Computed values

PET-OMat-S (machine-learned potential) gives Cd2Zn3S4Te [R3m] a volume of 24 Å³ per atom.